Calculated properties

## Ag₄In in I4/m, no. 87
r²SCAN results
bare intraband plasma frequency ħω_p: 8.38 eV
localized surface plasmon resonance quality factor −ε_1/ε_2 at 633 nm: 2.0
solar-weighted absorptance of an optically thick sample: 17 %
visible light transmission (VLT) through a 10 nm film: 37 %
hyperbolic bandwidth: 0.00 eV
interband ε_2 averaged over 800–2500 nm: 23